Compound & System & Functional & Remark & Result \\
\hline
amorphous Si-O-C network in which 9% of the atoms are C and none are H (model stoichiometry Si$_{42}$C$_{10}$O$_{64}$) & one CO2 molecule, static, min.-energy site, 1 cell, d(center–nearest atom) = 2.91 Å in pristine glass, min. contact d(C···O) = 2.93 Å & r²SCAN+rVV10 & the glass is a bond-switching model; for the intact gas, which may also react with the glass & net Bader charge on the molecule -0.02 e; maximum intramolecular bond length d$_{max}$ 1.172 Å; maximum atomic displacement of the glass 0.02 Å; strain energy E$_{strain}$ of the host glass 0.01 eV \\
beta-trisilicon tetranitride & titanium replacing silicon, charge -2, spin 1, about Cs symmetry, nucleus: Si with 4 N at 1.64 to 1.77 Å, 2.97 Å from the atom with the most spin, mean of 2 alike & DD-PBE0 on HSE06 geometries & - & net spin within the atom's Voronoi cell 0.046 electrons \\
rock salt Al0.83Sc0.17N with compensating vacancies on 2.08% of the cation sites and compensating vacancies on 2.08% of the N sites & zero stress, one Al$_{39}$Sc$_8$N$_{47}$ special quasirandom structure (SQS) & PBEsol & - & a-axis lattice parameter 4.139 Å \\
the gas-phase abstraction AlF3 + CH3 → AlF2 + CH3F & - & PBE0-D3(BJ)//ωB97X-D3(BJ) & - & reaction enthalpy ΔH$_r$ (298 K) 166.2 kJ mol⁻¹ \\
clean Si(001)-(2×1) & reaction Ga(C2H5)3(g) → Ga(C2H5)2* + C2H5* (dissociative adsorption; the two halves go to facing atoms of two dimer rows) at whichever two nearby dimer atoms give the lowest path (bare Si and bare Si), in-plane supercell area 2.36 nm² & r²SCAN+rVV10 & a state with two lone dangling bonds may have a lower, spin-polarized form & formed Ga-Si bond length in the final state (FS) 2.43 Å; formed C-Si bond length in the final state (FS) 1.90 Å \\
bare TiN(100) & reaction [C4H10N]* + MoCl5 → Cl* + [C4H10N]MoCl4 at a full inhibitor layer of butylamine (bound by BuNH2 → C4H10N* + ½ H2; 5.6 per nm²), 1.78 nm² cell, gas at 10 Pa & transition-state theory on rev-vdW-DF2//r²SCAN+rVV10 & not checked against measurements; from a constrained structure, not a true saddle; the adsorbed precursor is ionized, so this holds only at about one per cell; the top may be a constrained point on the way into the layer; with estimated vibrations & activation energy for reaction out of the adsorbed state from the Arrhenius equation at 400 °C 1.02 eV; log k (base 10, k in s⁻¹) for the surface reaction from the adsorbed state at 400 °C 4.5 \\
bare Cu(100) & ordered monolayer of the phosphonic acid C10H6F17O3P (R-PO(OH)2 → RPO3H* + ½ H2, R = 1H,1H,2H,2H-perfluorodecyl), 2.25 molecules per nm², 1 per cell & optB88-vdW on rev-vdW-DF2 geometries & not checked against measurements & per-molecule reaction energy ΔE$_r$ (from the uncoated surface and gaseous reactant, ΔE$_r$ < 0 favorable) -2.61 eV \\
low-density a-InGaZnO$_4$ (ρ = 4.75 g/cm³) & Ga atom (bonded to 4 O; 3.93 Å from the defect) at an O vacancy holding two H (charge 0; as two H on metals; the missing O was bonded to 2 In and 1 Zn; nearest metals In at 2.1 Å, In at 2.5 Å, Zn at 2.5 Å, Zn at 2.6 Å and Zn at 3.7 Å) & LAK on r²SCAN geometries & such values missed their lab check; a learned potential made the glass & ⁷¹Ga QCC (C_Q) -17.2 MHz \\
Si$_{0.5}$Ge$_{0.5}$(100) with OH and H coadsorbed at the Si and Ge sites, respectively, of every dimer, on alternate sides of the row & O atom (in ClMoO2; bonded to Mo; accepting an H bond from O; one of 2 alike) of the adsorbed product of the step O-H* + MoO2Cl2 → O-MoO2Cl* + HCl, adsorbed at a surface density of 0.82 × 10¹⁴ per cm² & r²SCAN ΔSCF on r²SCAN+rVV10 geometries & not checked against measurements; one random arrangement of the alloy; the product may have lower forms & initial-state term of ΔE$_B$(O 1s) relative to O attached to Mo in MoO$_2$Cl$_2$ gas -0.66 eV \\
BF* → B* + F* on B-precovered Mo(110) (23.2 B atoms/nm²) & slab cell with a surface area of 1.12 nm² & optB88-vdW//rev-vdW-DF2 & the same calculation in rev-vdW-DF2 missed its lab check on clean surfaces' barriers; the barrier may be too high, as the path starts above the reactants' lowest state & intrinsic activation energy of the surface step, from the adsorbed reactant 1.37 eV; activation energy of the reverse reaction from the separately adsorbed products 1.39 eV; difference in gas-referenced transition-state energy between the covered and clean surfaces (covered − clean) -0.31 eV \\
gas-phase dissociative electron attachment e⁻ + InCl(NEt2) → In(NEt2)⁻ + Cl & - & ωB97M-V//ωB97X-D3(BJ) & not checked against measurements & reaction threshold energy from thermochemistry at 0 K 2.41 eV \\
gas-phase dissociation CF3CF=CH2⁺ → CF3CFCH⁺ (rearranged) + H & parent molecule: 2,3,3,3-tetrafluoropropene & ωB97M-V//ωB97X-D3(BJ) & not checked against measurements & E$_{diss}$ at 0 K 2.02 eV \\
charge-compensated Gd/Ge co-doped polar orthorhombic HfO$_2$ (Pca2_1) with Gd on 12.5% and Ge on 6.25% of cation sites and vacancies on 3.12% of O sites & 0 GPa, one Hf$_{26}$Gd$_4$Ge$_2$O$_{62}$ quasirandom supercell, spatially uniform +P to −P switching, cross-plane oxygen motion through Pbcm & r²SCAN+rVV10 & includes an atom's hop to another site; 4f levels left out & transition-state cell volume normalised by the number of cation sites 33.21 Å3; calculated band gap E$_g$ (at the transition state) 3.4 eV \\
layered hexagonal (held flat) AlN with Mg on 25% of the cation sites and Ta on 12.5% of the cation sites & clamped to the wurtzite phase's (0001) plane at -1% biaxial strain, one quasi-random Al30Mg12Ta6N48 cell & r²SCAN+rVV10 & not checked against measurements & energy above the wurtzite film 296.4 meV per formula unit \\
amorphous In-Ga-Zn oxide (In:Ga:Zn = 1:2:1) & Zn atom (bonded to 4 O at 1.91 to 2.10 Å), defect-free, quenched sample 4 & HSE06 on r²SCAN geometries & such values missed their lab check; a learned potential made the glass & ⁶⁷Zn NMR quadrupolar coupling parameter C_Q -27.7 MHz \\
(22-43) twin boundary of WC (WC structure) & - & PBEsol & not checked against measurements & grain boundary energy 4.304 J m⁻² \\